Computed values

Compound, Symmetry, Method, Computed band gap [eV]
Ru2Sn3, P-4c2, DFT-PBE, 0.00